Simulation summary

## Li6Zr4S11 (P-1)
DD-r²SCANH with spin-orbit coupling results
calculated Eg: 2.1 eV

## La2(CN2)NCl (Cmmm)
hybrid DFT (HSE06) results
calculated Eg: 2.7 eV

## Tb5O4I3Cl4 (R-3)
hybrid DFT (HSE06) results
remark: 4f levels left out
calculated Eg: 4.0 eV

## ScZnGeP (P4/nmm)
DFT (PBEsol) results
calculated Eg: 0.0 eV

## ReAlSi (Imm2)
hybrid DFT (HSE06) results
calculated Eg: 0.9 eV

## CaAl2P2 (P63/mmc)
DD-r²SCANH results
calculated Eg: 1.0 eV

## Rb2SrCr2O8 (R-3m)
DFT (r2SCAN) results
calculated Eg: 3.2 eV

## Ta2NbSe2 (I4/mmm)
vdW-DF3-opt2 results
calculated Eg: 0.0 eV

## AgAl2 (I4/mmm)
DFT (PBEsol) results
calculated Eg: 0.0 eV

## KNb3Sn2Bi2 (Fmmm)
DFT (r2SCAN) results
calculated Eg: 0.0 eV

## K3Cu3Ta2S8 (C2/c)
hybrid DFT (HSE06) results
calculated Eg: 3.2 eV

## Rb2InBrCl2 (Immm)
hybrid DFT (HSE06) results
calculated Eg: 3.6 eV

## Lu4RhI5 (C2/m)
r²SCAN+rVV10 results
calculated Eg: 0.0 eV

## Rb2Na3Nb5O15 (R3c)
hybrid DFT (HSE06) results
calculated Eg: 3.9 eV

## PSBr (Pbcm)
hybrid DFT (HSE06) results
calculated Eg: 3.0 eV

## mackinawite (FeS) (P4/nmm)
DFT (r2SCAN) results
calculated Eg: 0.7 eV
lab value: FeS (P-62c): band gap = 0.1 eV (p-type)